crystal  symmetry  case  theory  remark  net magnetization [μ_B/atom]
tetragonal FeCrTa₂  P4/mmm  -  HSE06  -  0.4
tetragonal ZnFe₂MnN  P4/mmm  -  rMS-RPBEl  -  1.6
tetragonal AuCoPd₂  P4/mmm  -  MN15-L  -  0.7
tetragonal Au₂Ti  I4/mmm  -  PBEsol  -  0.1
orthorhombic PdNiFe₂  Cmmm  on the lattice of Fe2PtPd  PBEsol+SOC  -  1.7
hexagonal GdCsS₂  P6₃/mmc  -  r2SCAN  -  1.8
tetragonal FeZnSe₂  P4̄m2  -  HSE06  not the ground state  1.0
AlB2-type CrB₂  P6/mmm  -  HISS  -  0.8
tetragonal InNiAu₂  I4/mmm  on the lattice of Au2AgIn  optB88-vdW  -  0.0
rhombohedral Fe₃CrZr₂  R3̄m  -  LDA  not the ground state  0.6
tetragonal ZnCoMn₂  P4mm  +1.5% biaxial strain in the (100) plane  PBEsol  doubtful  0.4
Ti3Zn2Cd  Cmmm  -  PBEsol+SOC  -  0.3
hexagonal Ni₅Cr  P6̄2m  -  LDA (VWN)  -  0.0
monoclinic CoK₂F₂Br₂  C2/m  -  r2SCAN+rVV10  -  0.4
trigonal Mn₂SrAs₂  P3̄m1  on the lattice of SrMn2P2  PBEsol+SOC  -  0.8
orthorhombic Ir₂VTaO₈  Immm  -  PBEsol+U  -  0.1
La6IrO12  R-3  +0.8% uniaxial strain along [0001]  r2SCANh  -  0.2
trigonal ReNb₂ZrS₈  P3m1  -1.6% biaxial strain in the (0001) plane  v2-sregTM  doubtful  0.1
monoclinic CrBa₂SbO₆  C2/m  on the lattice of Sr2CrSbO6  r2SCAN  -  0.3
MgMoBr6  R-3  -  optB88-vdW  -  0.2
cubic GaIrRuV  F4̄3m  at 3 GPa  LDA  -  0.2
TaMoS3Te  P3m1  +1% biaxial strain in the (0001) plane  r2SCAN+rVV10  doubtful: a missing or small moment may come from starting with too little spin, or none  0.0
tetragonal SnMnLi₂Se₄  I4̄  +1.5% biaxial strain in the (001) plane  PBEsol+U+SOC  -  0.0
cubic NiCo₃  Pm3̄m  -  HSE06  -  1.6